Computed values

| formula | symmetry | system | theory | bulk modulus [GPa] | measured |
|---|---|---|---|---|---|
| Ca2Pb | No. 225 | - | DFT-PBEsol | 31 | - |
| AlBN2 | P-4m2 | - | DFT-PBEsol | 270 | - |
| Si2N2O | No. 36 | under an applied pressure of 12 GPa | PET-OMAD-S (machine-learned potential) | 113 | - |
| rock-salt BaS | - | - | DFT-PBEsol | 47 | bulk modulus 55.1 GPa (powder, isothermal, pressure derivative assumed 5.5, static compression) |
| TaNbP2 | Pc | - | DFT-PBEsol | 212 | - |
| PbCdSe2 | No. 166 | - | DFT-PBEsol | 62 | - |
| HfZrTiN3 | No. 107 | - | DFT-PBEsol | 273 | - |
| CdHgS2 | R3m | - | PET-OMAD-S (machine-learned potential) | 60 | - |
| ZrIr3 | Pm-3m | on the lattice of TiIr3 | vdW-DF2 | 318 | - |
| GaBAs2 | No. 115 | - | DFT-PBEsol | 97 | - |
| W2IrAg | No. 25 | - | DFT-PBEsol | 294 | - |
| Ti2TaAl5 | No. 123 | - | DFT-PBEsol | 124 | - |